## gas-phase dissociation Ge(iPr)Cl3⁻ → GeCl3 + iPr⁻
ωB97M-V//ωB97X-D3(BJ) results
remark: not checked against measurements
D(0 K): 4.69 eV

## the reaction CH3NCH* → CH2NCH* + H* on Si-terminated TaSi2(10-12)
harmonic transition-state theory on r2SCAN+rVV10//rev-vdW-DF2 results
remark: the same calculation in rev-vdW-DF2 missed its lab check on barriers
log10(k1/s⁻¹), forward step, T = 200 °C: 0.2
log10(k1/s⁻¹), forward step, T = 300 °C: 2.4
log10(k1/s⁻¹), forward step, T = 400 °C: 4.0